Relaxed structures from a DFT study of Bi on Os's site at the I2 stacking fault on (0001) in Os (P63/mmc)

They can include metastable forms and reference structures, such as a clean host or a free molecule. Learned potentials proposed many of the starting structures, and made any amorphous part.

A guest at one site (BiOs143), relaxed in r2SCAN:
144
Lattice="8.2144 -4.7426 0 0 9.4852 0 -1.3691 -0.7904 25.9871" pbc="T T T"
Os 6.846 -3.953 2.104
Os 2.737 -1.581 2.101
Os 5.477 -1.582 2.107
Os 1.368 0.79 2.12
Os 4.106 0.79 2.104
Os 6.844 0.79 2.109
Os 0 3.161 2.101
Os 2.738 3.161 2.104
Os 5.475 3.161 2.104
Os 1.369 5.534 2.107
Os 4.106 5.532 2.109
Os -0.001 7.905 2.104
Os 4.109 -2.372 4.263
Os 6.844 -2.37 4.269
Os -0.002 -0.001 4.262
Os 2.741 -0.001 4.264
Os 5.478 -0.001 4.262
Os 1.37 2.374 4.264
Os 4.108 2.372 4.271
Os 6.843 2.371 4.262
Os 0 4.745 4.263
Os 2.738 4.745 4.262
Os 5.474 4.741 4.262
Os 1.369 7.113 4.269
Os 6.84 -3.948 6.416
Os 2.739 -1.588 6.415
Os 5.487 -1.586 6.436
Os 1.369 0.791 6.425
Os 4.115 0.794 6.416
Os 6.847 0.791 6.429
Os -0.005 3.166 6.415
Os 2.745 3.167 6.416
Os 5.469 3.157 6.434
Os 1.37 5.545 6.436
Os 4.109 5.534 6.429
Os 0.001 7.898 6.416
Os -0.027 -0.015 8.514
Os 2.769 -0.016 8.514
Os 1.371 2.406 8.514
Os 4.11 -2.369 8.564
Os 6.865 -2.381 8.588
Os 5.477 0 8.562
Os 4.091 2.362 8.587
Os 6.846 2.374 8.563
Os 0.004 4.744 8.564
Os 2.739 4.744 8.562
Os 5.479 4.742 8.563
Os 1.37 7.136 8.588
Os 5.477 -1.583 10.734
Os 6.84 0.787 10.729
Os 5.472 3.159 10.734
Os 1.367 5.535 10.734
Os 4.102 5.531 10.729
Os 6.715 -3.97 10.759
Os 2.814 -1.683 10.76
Bi 1.368 0.79 10.818
Os 4.233 0.774 10.761
Os -0.051 3.279 10.76
Os 2.786 3.279 10.761
Os -0.081 7.801 10.759
Os 5.507 -3.144 13.012
Os 4.082 -0.776 12.987
Os 6.848 -0.818 13.009
Os 5.451 1.594 13.009
Os 1.369 3.923 12.987
Os 4.106 3.924 13.009
Os 6.874 3.969 12.989
Os 0.031 6.341 13.012
Os 2.716 6.339 13.009
Os 1.371 -0.873 13.092
Os -0.071 1.624 13.092
Os 2.814 1.625 13.09
Os 4.104 -2.373 15.176
Os 6.832 -2.364 15.176
Os -0.005 -0.003 15.183
Os 2.741 -0.003 15.183
Os 5.474 0.001 15.178
Os 1.368 2.375 15.183
Os 4.118 2.377 15.177
Os 6.846 2.37 15.176
Os -0.003 4.74 15.176
Os 2.738 4.74 15.178
Os 5.475 4.744 15.176
Os 1.369 7.099 15.176
Os 5.473 -3.163 17.317
Os 1.368 -0.791 17.324
Os 4.108 -0.791 17.309
Os 6.843 -0.788 17.316
Os -0.001 1.58 17.324
Os 2.737 1.58 17.325
Os 5.478 1.58 17.316
Os 1.369 3.953 17.309
Os 4.107 3.955 17.316
Os 6.845 3.952 17.309
Os -0.003 6.321 17.317
Os 2.739 6.32 17.316
Os 4.108 -2.371 19.482
Os 6.844 -2.371 19.474
Os -0.002 -0.001 19.482
Os 2.74 0 19.479
Os 5.476 0 19.484
Os 1.37 2.373 19.479
Os 4.109 2.372 19.474
Os 6.845 2.372 19.481
Os 0.001 4.743 19.482
Os 2.738 4.742 19.484
Os 5.477 4.742 19.481
Os 1.369 7.113 19.474
Os 5.477 -3.162 21.638
Os 1.37 -0.79 21.636
Os 4.108 -0.79 21.631
Os 6.846 -0.791 21.635
Os 0.001 1.581 21.636
Os 2.738 1.581 21.638
Os 5.476 1.581 21.635
Os 1.37 3.953 21.631
Os 4.107 3.952 21.635
Os 6.846 3.953 21.632
Os 0 6.324 21.638
Os 2.738 6.324 21.635
Os 4.107 -2.371 23.788
Os 6.845 -2.371 23.783
Os -0.001 0 23.791
Os 2.739 0 23.786
Os 5.475 0 23.79
Os 1.369 2.372 23.786
Os 4.107 2.371 23.783
Os 6.845 2.371 23.787
Os 0 4.743 23.788
Os 2.737 4.742 23.79
Os 5.476 4.742 23.787
Os 1.369 7.113 23.783
Os 5.477 -3.163 25.944
Os 1.368 -0.79 25.939
Os 4.107 -0.79 25.941
Os 6.845 -0.791 25.943
Os 0 1.58 25.939
Os 2.737 1.58 25.945
Os 5.476 1.581 25.943
Os 1.369 3.952 25.941
Os 4.107 3.952 25.943
Os 6.847 3.953 25.936
Os -0.001 6.324 25.944
Os 2.738 6.323 25.943

A guest at one site (BiOs143), relaxed in r2SCAN:
144
Lattice="8.2144 -4.7426 0 0 9.4852 0 -1.3691 -0.7904 25.9871" pbc="T T T"
Os 6.843 -3.951 2.105
Os 2.736 -1.58 2.11
Os 5.475 -1.581 2.1
Os 1.371 0.792 2.104
Os 4.107 0.792 2.099
Os 6.845 0.79 2.098
Os 0 3.159 2.11
Os 2.739 3.161 2.099
Os 5.478 3.162 2.111
Os 1.368 5.532 2.1
Os 4.107 5.533 2.098
Os -0.001 7.902 2.105
Os 6.844 -2.359 4.247
Os 2.75 -0.005 4.248
Os 1.371 2.384 4.248
Os 6.835 2.363 4.249
Os 5.464 4.738 4.249
Os 1.379 7.107 4.247
Os 4.102 -2.369 4.265
Os -0.001 0 4.273
Os 5.476 0 4.258
Os 4.111 2.373 4.263
Os 0 4.737 4.265
Os 2.738 4.742 4.258
Os 6.812 -3.933 6.359
Os 2.731 -1.576 6.43
Os 5.472 -1.576 6.421
Os 1.404 0.811 6.359
Os 4.114 0.793 6.421
Os 6.844 0.784 6.421
Os 0 3.153 6.43
Os 2.744 3.166 6.421
Os 5.486 3.167 6.431
Os 1.371 5.527 6.421
Os 4.101 5.535 6.421
Os 0 7.866 6.359
Os 4.11 -2.371 8.576
Os 6.823 -2.305 8.583
Os 2.809 -0.013 8.585
Os 5.478 0.001 8.584
Os 6.801 2.319 8.585
Os 1.393 2.439 8.585
Os 4.107 2.371 8.574
Os 0.001 4.745 8.576
Os 2.74 4.744 8.584
Os 5.409 4.731 8.585
Os 1.415 7.062 8.583
Bi 0.001 0 8.651
Os 2.714 -1.575 10.743
Os -0.007 3.138 10.743
Os 5.488 3.168 10.743
Os 5.46 -1.596 10.759
Os 4.1 0.812 10.759
Os 6.863 0.782 10.76
Os 2.753 3.144 10.759
Os 1.348 5.527 10.759
Os 4.109 5.552 10.76
Os 6.744 -3.896 10.868
Os 1.467 0.847 10.867
Os -0.002 7.788 10.868
Os 5.471 -3.161 13.001
Os 1.354 -0.777 13.006
Os 4.13 -0.779 13.025
Os 6.832 -0.775 13.023
Os 0.004 1.562 13.006
Os 2.737 1.58 12.998
Os 5.48 1.562 13.023
Os 1.391 3.966 13.025
Os 4.092 3.965 13.023
Os 6.865 3.963 13.011
Os -0.002 6.319 13.001
Os 2.745 6.304 13.023
Os 4.097 -2.366 15.18
Os 6.84 -2.371 15.181
Os -0.001 -0.001 15.18
Os 2.739 0 15.18
Os 5.475 -0.001 15.171
Os 1.37 2.372 15.18
Os 4.114 2.375 15.183
Os 6.845 2.368 15.18
Os -0.001 4.731 15.18
Os 2.736 4.742 15.171
Os 5.473 4.744 15.18
Os 1.367 7.109 15.181
Os 5.475 -3.161 17.308
Os 1.369 -0.792 17.312
Os 4.107 -0.79 17.32
Os 6.844 -0.792 17.318
Os -0.002 1.582 17.312
Os 2.738 1.581 17.307
Os 5.476 1.58 17.316
Os 1.37 3.951 17.32
Os 4.107 3.953 17.316
Os 6.843 3.951 17.314
Os 0 6.322 17.308
Os 2.736 6.323 17.318
Os 4.107 -2.371 19.476
Os 6.846 -2.372 19.479
Os -0.001 0 19.473
Os 2.738 0.002 19.475
Os 5.477 0 19.468
Os 1.37 2.37 19.475
Os 4.109 2.372 19.478
Os 6.846 2.373 19.476
Os 0 4.743 19.476
Os 2.738 4.743 19.468
Os 5.478 4.743 19.476
Os 1.369 7.115 19.479
Os 5.477 -3.161 21.629
Os 1.37 -0.79 21.631
Os 4.108 -0.79 21.633
Os 6.846 -0.79 21.632
Os 0.001 1.581 21.631
Os 2.739 1.581 21.628
Os 5.477 1.581 21.632
Os 1.37 3.953 21.633
Os 4.108 3.953 21.632
Os 6.846 3.953 21.64
Os 0.001 6.324 21.629
Os 2.739 6.324 21.632
Os 4.107 -2.371 23.783
Os 6.845 -2.371 23.785
Os 0 0 23.777
Os 2.738 0.001 23.782
Os 5.476 0 23.779
Os 1.37 2.371 23.782
Os 4.108 2.372 23.785
Os 6.846 2.371 23.78
Os 0.001 4.743 23.783
Os 2.738 4.743 23.779
Os 5.477 4.743 23.78
Os 1.369 7.114 23.785
Os 5.477 -3.162 25.931
Os 1.368 -0.791 25.932
Os 4.107 -0.79 25.938
Os 6.846 -0.791 25.935
Os -0.001 1.58 25.932
Os 2.74 1.582 25.933
Os 5.476 1.583 25.932
Os 1.369 3.952 25.938
Os 4.109 3.951 25.932
Os 6.846 3.952 25.948
Os 0.001 6.324 25.931
Os 2.738 6.324 25.935

A guest at one site (BiOs143), relaxed in r2SCAN:
144
Lattice="8.2144 -4.7426 0 0 9.4852 0 -1.3691 -0.7904 25.9871" pbc="T T T"
Os 6.832 -3.947 2.089
Os 2.738 -1.595 2.088
Os 5.48 -1.584 2.101
Os 1.368 0.79 2.11
Os 4.12 0.796 2.088
Os 6.845 0.79 2.097
Os -0.012 3.168 2.088
Os 2.749 3.17 2.088
Os 5.472 3.159 2.1
Os 1.368 5.537 2.101
Os 4.107 5.532 2.097
Os -0.002 7.89 2.089
Os -0.044 -0.026 4.188
Os 2.782 -0.025 4.186
Os 1.369 2.422 4.186
Os 4.112 -2.371 4.255
Os 6.849 -2.373 4.266
Os 5.477 -0.005 4.255
Os 4.104 2.369 4.265
Os 6.839 2.372 4.255
Os 0.003 4.746 4.255
Os 2.734 4.746 4.255
Os 5.474 4.737 4.255
Os 1.369 7.118 4.266
Os 6.77 -3.942 6.443
Os 2.768 -1.652 6.445
Os 5.474 -1.58 6.445
Bi 1.37 0.791 6.426
Os 4.183 0.801 6.443
Os 6.846 0.791 6.447
Os -0.047 3.223 6.445
Os 2.785 3.222 6.443
Os 5.479 3.163 6.447
Os 1.369 5.531 6.445
Os 4.108 5.533 6.447
Os -0.029 7.834 6.443
Os 4.116 -2.373 8.605
Os 6.853 -2.373 8.593
Os 5.483 -0.004 8.605
Os 4.104 2.369 8.593
Os 6.84 2.37 8.605
Os 5.472 4.739 8.605
Os 0.002 4.751 8.605
Os 2.738 4.75 8.605
Os 1.371 7.121 8.593
Os -0.038 -0.022 8.668
Os 2.777 -0.02 8.669
Os 1.371 2.415 8.669
Os 1.364 0.787 10.735
Os 6.829 -3.963 10.779
Os 2.749 -1.589 10.78
Os 5.472 -1.581 10.755
Os 4.121 0.777 10.778
Os 6.84 0.787 10.767
Os -0.001 3.175 10.78
Os 2.734 3.18 10.778
Os 5.474 3.16 10.759
Os 1.367 5.53 10.755
Os 4.102 5.53 10.767
Os -0.018 7.895 10.779
Os 5.484 -3.159 13.017
Os 1.373 -0.803 13.02
Os 4.106 -0.787 13.013
Os 6.851 -0.792 13.016
Os -0.009 1.59 13.02
Os 2.754 1.59 13.022
Os 5.474 1.584 13.014
Os 1.371 3.95 13.013
Os 4.109 3.949 13.014
Os 6.852 3.956 13.014
Os 0.006 6.329 13.017
Os 2.74 6.33 13.016
Os 4.106 -2.373 15.175
Os 6.844 -2.371 15.173
Os 0.001 0 15.172
Os 2.736 0 15.17
Os 5.476 -0.001 15.176
Os 1.368 2.369 15.17
Os 4.107 2.371 15.174
Os 6.844 2.37 15.175
Os -0.002 4.742 15.175
Os 2.738 4.743 15.176
Os 5.474 4.742 15.175
Os 1.368 7.113 15.173
Os 5.477 -3.163 17.309
Os 1.368 -0.79 17.308
Os 4.106 -0.79 17.306
Os 6.844 -0.79 17.308
Os 0 1.58 17.308
Os 2.736 1.58 17.308
Os 5.476 1.58 17.307
Os 1.369 3.951 17.306
Os 4.106 3.953 17.307
Os 6.846 3.953 17.306
Os -0.001 6.324 17.309
Os 2.738 6.322 17.308
Os 4.109 -2.371 19.472
Os 6.846 -2.371 19.47
Os 0 0 19.477
Os 2.739 0 19.47
Os 5.476 0 19.472
Os 1.37 2.372 19.47
Os 4.108 2.372 19.469
Os 6.845 2.372 19.471
Os 0.001 4.743 19.472
Os 2.738 4.742 19.472
Os 5.477 4.742 19.471
Os 1.37 7.114 19.47
Os 5.477 -3.162 21.627
Os 1.369 -0.79 21.625
Os 4.108 -0.791 21.626
Os 6.846 -0.79 21.626
Os 0.001 1.581 21.625
Os 2.739 1.581 21.627
Os 5.477 1.582 21.626
Os 1.369 3.953 21.626
Os 4.108 3.952 21.626
Os 6.847 3.953 21.625
Os 0 6.324 21.627
Os 2.739 6.324 21.626
Os 4.108 -2.372 23.774
Os 6.845 -2.372 23.772
Os 0 0 23.787
Os 2.737 0.001 23.772
Os 5.476 0 23.777
Os 1.37 2.37 23.772
Os 4.107 2.371 23.773
Os 6.846 2.372 23.772
Os 0 4.743 23.774
Os 2.738 4.743 23.777
Os 5.477 4.743 23.772
Os 1.368 7.114 23.772
Os 5.476 -3.162 25.936
Os 1.371 -0.792 25.934
Os 4.107 -0.791 25.931
Os 6.845 -0.789 25.931
Os 0 1.583 25.934
Os 2.737 1.58 25.936
Os 5.475 1.581 25.93
Os 1.368 3.953 25.931
Os 4.106 3.951 25.93
Os 6.843 3.951 25.933
Os 0 6.324 25.936
Os 2.739 6.323 25.931

A guest at one site (BiOs143), relaxed in r2SCAN:
144
Lattice="8.2144 -4.7426 0 0 9.4852 0 -1.3691 -0.7904 25.9871" pbc="T T T"
Os 6.769 -3.941 2.116
Os 2.765 -1.652 2.116
Os 5.472 -1.579 2.115
Bi 1.368 0.79 2.121
Os 4.182 0.802 2.116
Os 6.845 0.79 2.116
Os -0.048 3.22 2.116
Os 2.785 3.221 2.116
Os 5.48 3.164 2.115
Os 1.369 5.528 2.115
Os 4.106 5.533 2.116
Os -0.029 7.833 2.116
Os 4.112 -2.372 4.296
Os 6.851 -2.374 4.283
Os 5.478 -0.004 4.297
Os 4.102 2.368 4.283
Os 6.84 2.371 4.297
Os 0.002 4.747 4.296
Os 2.735 4.746 4.297
Os 5.474 4.738 4.297
Os 1.369 7.12 4.283
Os -0.044 -0.025 4.367
Os 2.78 -0.024 4.367
Os 1.369 2.42 4.367
Os 6.834 -3.945 6.472
Os 2.739 -1.594 6.473
Os 5.482 -1.584 6.457
Os 1.369 0.79 6.451
Os 4.12 0.798 6.472
Os 6.846 0.791 6.463
Os -0.012 3.169 6.473
Os 2.751 3.169 6.472
Os 5.472 3.159 6.459
Os 1.369 5.54 6.457
Os 4.108 5.534 6.463
Os 0 7.891 6.472
Os 4.11 -2.371 8.6
Os 6.846 -2.371 8.596
Os -0.001 -0.001 8.597
Os 2.741 0 8.599
Os 5.478 0 8.601
Os 1.37 2.374 8.599
Os 4.109 2.372 8.596
Os 6.845 2.371 8.601
Os 0.001 4.745 8.6
Os 2.739 4.744 8.601
Os 5.476 4.742 8.601
Os 1.37 7.114 8.596
Os 1.363 0.787 10.74
Os 6.845 -3.961 10.763
Os 2.739 -1.58 10.764
Os 5.47 -1.578 10.759
Os 4.106 0.783 10.763
Os 6.84 0.787 10.755
Os 0.001 3.163 10.764
Os 2.731 3.164 10.763
Os 5.476 3.162 10.761
Os 1.368 5.527 10.759
Os 4.102 5.53 10.755
Os -0.008 7.908 10.763
Os 5.485 -3.159 13.007
Os 1.376 -0.796 13.005
Os 4.108 -0.79 13
Os 6.852 -0.795 13.004
Os -0.001 1.59 13.005
Os 2.744 1.584 13.009
Os 5.474 1.587 13.003
Os 4.112 3.947 13.003
Os 1.37 3.952 13
Os 6.846 3.953 13
Os 0.006 6.33 13.007
Os 2.737 6.331 13.004
Os 4.107 -2.373 15.161
Os 6.845 -2.372 15.161
Os -0.001 -0.001 15.166
Os 2.737 0 15.161
Os 5.475 -0.001 15.162
Os 1.369 2.37 15.161
Os 4.106 2.37 15.161
Os 6.845 2.37 15.161
Os -0.001 4.743 15.161
Os 2.736 4.742 15.162
Os 5.475 4.743 15.161
Os 1.368 7.114 15.161
Os 5.476 -3.163 17.299
Os 1.368 -0.79 17.295
Os 4.107 -0.791 17.296
Os 6.844 -0.79 17.298
Os 0 1.579 17.295
Os 2.737 1.58 17.299
Os 5.476 1.58 17.296
Os 1.368 3.952 17.296
Os 4.106 3.953 17.296
Os 6.846 3.952 17.294
Os -0.001 6.324 17.299
Os 2.738 6.322 17.298
Os 4.108 -2.372 19.458
Os 6.846 -2.372 19.455
Os 0 0 19.475
Os 2.737 0.001 19.456
Os 5.477 0 19.462
Os 1.37 2.37 19.456
Os 4.107 2.371 19.456
Os 6.847 2.373 19.456
Os 0 4.744 19.458
Os 2.739 4.743 19.462
Os 5.478 4.743 19.456
Os 1.368 7.115 19.455
Os 5.477 -3.161 21.622
Os 1.372 -0.791 21.618
Os 4.109 -0.791 21.613
Os 6.846 -0.789 21.615
Os 0.001 1.584 21.618
Os 2.739 1.581 21.623
Os 5.476 1.581 21.614
Os 1.37 3.954 21.613
Os 4.107 3.952 21.614
Os 6.845 3.952 21.618
Os 0.001 6.324 21.622
Os 2.74 6.323 21.615
Os 4.112 -2.374 23.773
Os 6.834 -2.364 23.758
Os 0 0 23.779
Os 2.751 0.006 23.758
Os 5.477 0 23.77
Os 1.381 2.379 23.758
Os 4.103 2.369 23.772
Os 6.844 2.358 23.759
Os 0 4.748 23.773
Os 2.738 4.743 23.77
Os 5.464 4.749 23.759
Os 1.369 7.1 23.758
Os 5.482 -3.165 25.938
Os 1.41 -0.813 25.858
Os 4.11 -0.794 25.926
Os 6.848 -0.786 25.926
Os 0.001 1.628 25.858
Os 2.733 1.578 25.938
Os 5.471 1.581 25.926
Os 4.105 3.948 25.926
Os 6.805 3.929 25.859
Os 1.367 3.956 25.926
Os 0 6.33 25.938
Os 2.743 6.323 25.926

A guest at one site (BiOs143), relaxed in r2SCAN:
144
Lattice="8.2144 -4.7426 0 0 9.4852 0 -1.3691 -0.7904 25.9871" pbc="T T T"
Os 2.732 -1.579 2.123
Os 5.47 -1.582 2.136
Os 4.108 0.796 2.136
Os 6.848 0.786 2.137
Os -0.002 3.155 2.123
Os 2.743 3.16 2.136
Os 5.48 3.164 2.123
Os 1.365 5.528 2.136
Os 4.104 5.537 2.137
Os 6.801 -3.929 2.204
Os 1.41 0.814 2.203
Os -0.002 7.854 2.204
Os 4.101 -2.369 4.289
Os 6.845 -2.358 4.306
Os -0.001 -0.001 4.28
Os 2.75 -0.006 4.304
Os 5.475 -0.001 4.292
Os 1.37 2.385 4.304
Os 4.111 2.373 4.291
Os 6.833 2.362 4.306
Os -0.001 4.736 4.289
Os 2.737 4.742 4.292
Os 5.462 4.736 4.306
Os 1.38 7.107 4.306
Os 6.844 -3.951 6.458
Os 2.739 -1.581 6.454
Os 5.476 -1.579 6.46
Os 1.371 0.791 6.459
Os 4.109 0.791 6.46
Os 6.845 0.789 6.462
Os 0 3.162 6.454
Os 2.739 3.164 6.46
Os 5.477 3.162 6.453
Os 1.37 5.532 6.46
Os 4.106 5.534 6.462
Os 0 7.902 6.458
Os 4.107 -2.37 8.597
Os 6.846 -2.371 8.599
Os 0.001 0 8.584
Os 2.739 0 8.598
Os 5.477 0 8.595
Os 1.369 2.372 8.598
Os 4.109 2.373 8.598
Os 6.845 2.373 8.599
Os 0.001 4.742 8.597
Os 2.739 4.743 8.595
Os 5.478 4.742 8.599
Os 1.37 7.115 8.599
Os 2.73 -1.584 10.749
Os -0.006 3.157 10.749
Os 5.469 3.157 10.749
Os 6.839 -3.948 10.753
Os 5.475 -1.585 10.75
Os 1.368 0.79 10.756
Os 4.103 0.792 10.751
Os 6.844 0.791 10.753
Os 2.737 3.157 10.751
Os 1.365 5.534 10.75
Os 4.107 5.532 10.753
Os 0 7.897 10.753
Os 5.476 -3.161 12.998
Os 1.37 -0.784 12.998
Os 4.113 -0.786 13.002
Os 6.847 -0.782 13.001
Os 0.006 1.579 12.998
Os 2.736 1.58 12.997
Os 5.482 1.579 13
Os 1.376 3.955 13.002
Os 4.108 3.959 13
Os 6.852 3.956 13.012
Os 0 6.323 12.998
Os 2.746 6.321 13.001
Os 4.106 -2.371 15.157
Os 6.845 -2.371 15.157
Os -0.001 -0.001 15.155
Os 2.738 0 15.157
Os 5.475 -0.001 15.156
Os 1.369 2.371 15.157
Os 4.107 2.371 15.158
Os 6.845 2.371 15.154
Os -0.001 4.741 15.157
Os 2.737 4.742 15.156
Os 5.476 4.742 15.154
Os 1.369 7.113 15.157
Os 5.477 -3.162 17.287
Os 1.368 -0.791 17.287
Os 4.107 -0.791 17.292
Os 6.845 -0.792 17.29
Os -0.001 1.58 17.287
Os 2.739 1.581 17.289
Os 5.476 1.582 17.287
Os 1.369 3.952 17.292
Os 4.108 3.952 17.287
Os 6.846 3.952 17.304
Os 0 6.324 17.287
Os 2.737 6.324 17.29
Os 4.107 -2.371 19.455
Os 6.846 -2.372 19.462
Os 0.004 0.002 19.458
Os 2.74 0.002 19.454
Os 5.478 0 19.454
Os 1.372 2.372 19.454
Os 4.11 2.373 19.463
Os 6.846 2.368 19.457
Os 0 4.742 19.455
Os 2.739 4.744 19.454
Os 5.474 4.745 19.457
Os 1.369 7.115 19.462
Os 5.477 -3.147 21.603
Os 1.383 -0.796 21.603
Os 4.108 -0.79 21.612
Os 6.846 -0.795 21.618
Os 0.002 1.595 21.603
Os 2.743 1.583 21.618
Os 5.466 1.573 21.604
Os 4.095 3.947 21.604
Os 1.37 3.953 21.612
Os 6.846 3.953 21.624
Os 0.013 6.317 21.603
Os 2.735 6.326 21.618
Os 0.04 0.023 23.7
Os 6.845 2.326 23.699
Os 5.437 4.765 23.699
Os 4.102 -2.37 23.765
Os 6.845 -2.377 23.778
Os 2.742 0.004 23.765
Os 5.478 -0.005 23.765
Os 1.374 2.373 23.765
Os 4.112 2.374 23.777
Os -0.001 4.738 23.765
Os 2.735 4.746 23.765
Os 1.363 7.117 23.778
Os 5.448 -3.09 25.946
Os 1.445 -0.802 25.946
Os 4.107 -0.791 25.949
Os 6.845 -0.787 25.947
Os 5.428 1.52 25.946
Os 2.734 1.579 25.947
Os 0.028 1.653 25.946
Os 4.031 3.941 25.946
Os 1.369 3.952 25.949
Os 0.048 6.263 25.946
Os 2.741 6.321 25.947
Bi 6.845 3.952 25.951
